Simulation summary

When La2Pd (Pnma, #62) is calculated with mBEEF, the volume is 28.6 Å³/atom.